Simulation summary

Task: estimate the r2SCAN+rVV10//rev-vdW-DF2 result for MoBr3 on Mo(321) (remark: the same calculation in rev-vdW-DF2 missed its lab check on binding energies; some starts fell apart, so it may be short-lived).
Answer: G_ads (harmonic), 10 Pa, 200 °C -4.61 eV, G_ads (harmonic), 10 Pa, 300 °C -4.32 eV and G_ads (harmonic), 10 Pa, 400 °C -4.04 eV